the gas-phase reaction SiH(CH3)3 + N2H4 → SiH(CH3)2(NHNH2) + CH4 was studied in PW6B95-D3(BJ)//ωB97X-D3(BJ), where its reaction enthalpy at 298 K equals -59.7 kJ/mol.
the gas-phase reaction ReO3(OiPr) → ReO3(OH) + propene was studied in CCSD(T)//PBE0-D3(BJ) (remark: not checked against measurements), where its reaction enthalpy at 298 K equals 82.6 kJ/mol.
Within ωB97M-V//ωB97X-D3(BJ), the reaction TiI4(g) + SiH4(g) → Ti(SiH3)I3(g) + HI(g) (remark: not checked against measurements) is found to have a reaction enthalpy at 298 K of 135.8 kJ/mol, a Gibbs energy of reaction at 100 °C and 1 bar of 126.3 kJ/mol, a Gibbs energy of reaction at 200 °C and 1 bar of 123.5 kJ/mol, a Gibbs energy of reaction at 300 °C and 1 bar of 120.4 kJ/mol and a Gibbs energy of reaction at 400 °C and 1 bar of 117.2 kJ/mol.
Within r2SCAN-D4//PBE0-D3(BJ), the gas-phase reaction LaCp3 + H2O → LaCp2(OH) + CpH (remark: not checked against measurements) is found to have a reaction enthalpy at 298 K of 47.2 kJ/mol.
the gas-phase reaction AlMe2(OMe) → AlHMe2 + HCHO was studied in PBE0-D3(BJ) (remark: not checked against measurements), where its reaction enthalpy at 298 K equals 231.9 kJ/mol and its reaction entropy at 298 K and 1 bar equals 144 J/(mol K).
Within PBE0-D3(BJ)//ωB97X-D3(BJ), the gas-phase reaction Hf(CH3)2Cp2 + Si(OH)(CH3)(OSiH3)2 → Hf(OSi(CH3)(OSiH3)2)(CH3)Cp2 + CH4 (second reactant: a molecular model of a silanol beside a methyl; surface modeled: a low-k organosilicate) (remark: not checked against measurements) is found to have a reaction enthalpy at 298 K of -203.3 kJ/mol.
Within PBE0-D3(BJ)//ωB97X-D3(BJ), the gas-phase abstraction YCl3 + SiH3 → YCl2 + SiH3Cl (remark: the same calculation in ωB97M-V missed its lab check on transition metals' reaction enthalpies) is found to have a reaction enthalpy at 298 K of 58.6 kJ/mol.
the gas-phase reaction CH2CCHCCH → CHCCHCCH + H was studied in RPBE//PBE0-D3(BJ) (remark: not checked against measurements), where its reaction enthalpy at 298 K equals 335.4 kJ/mol.
the gas-phase reaction VEt4 + NH3 → VEt3(NH2) + C2H6 was studied in CCSD(T)//PBE0-D3(BJ) (remark: not checked against measurements), where its reaction enthalpy at 298 K equals -113.0 kJ/mol.
Within ωB97M(2)//PBE0-D3(BJ), the gas-phase reaction ZnH(OiPr) → ZnH2 + Me2CO (remark: not checked against measurements) is found to have a reaction enthalpy at 298 K of 96.9 kJ/mol.
Within ωB97M(2)//PBE0-D3(BJ), the gas-phase reaction MnCp2 + NH3 → MnCp(NH2) + CpH (remark: not checked against measurements; a ground state's spin is unsure) is found to have a reaction enthalpy at 298 K of 79.8 kJ/mol.
the gas-phase reaction Ni(iPr-dad)2 → Ni(CH3CH(CH3)NCHCHNCHCH3)(iPr-dad) + CH3 (iPr-dad: 1,4-diisopropyl-1,4-diazabutadiene) was studied in r2SCAN+rVV10//PBE0-D3(BJ) (remark: not checked against measurements; a ground state's spin is unsure), where its reaction enthalpy at 298 K equals 203.7 kJ/mol.
the gas-phase reaction Al(C2H5)2(MeCp) → Al(MeCp) + CH3CH2CH2CH3 was studied in rev-vdW-DF2//PBE0-D3(BJ) (remark: not checked against measurements), where its reaction enthalpy at 298 K equals 6.2 kJ/mol.
Within CCSD(T)//PBE0-D3(BJ), the gas-phase reaction LaH3 + NH3 → LaH2(NH2) + H2 (remark: not checked against measurements) is found to have a reaction enthalpy at 298 K of -107.0 kJ/mol.
the gas-phase reaction RhI3 + SiH4 → RhHI2 + SiH3I was studied in CCSD(T)//PBE0-D3(BJ) (remark: not checked against measurements; a ground state's spin is unsure), where its reaction enthalpy at 298 K equals -12.3 kJ/mol.
the gas-phase reaction Sn(NEtMe)4 + HF → SnF(NEtMe)3 + HNEtMe was studied in ωB97M-V//PBE0-D3(BJ) (remark: not checked against measurements), where its reaction enthalpy at 298 K equals -72.7 kJ/mol, its Gibbs energy of reaction at 298 K and 1 bar equals -87 kJ/mol, its Gibbs energy of reaction at 500 K and 1 bar equals -97 kJ/mol and its Gibbs energy of reaction at 700 K and 1 bar equals -107 kJ/mol.